Simulation summary

We ran r2SCAN+rVV10 on distorted inverse spinel lithium copper vanadate and found that its cohesive energy per atom is 5.22 eV/atom.